Computed values

At the DFT-r2SCAN level, a H interstitial defect in cubic boron arsenide in F-43m (charge -1, C3v symmetry, local vibrational mode: the 4th highest of 4, mostly of atoms other than the defect's H, in a phonon gap) shows a kinetic energy distribution (KED) fraction for one boron atom 1.20 Å from the defect's hydrogen of 0.83 and a fraction of the mode's kinetic energy localized on the defect's H atom of 0.05.